First-principles data

- In5Sn (No. 155): DFT-r2SCAN C_abs/V of a small sphere in water (400–700 nm) 3.4 μm²/μm³, C_abs/V of a small sphere in water (700–1350 nm) 0.83 μm²/μm³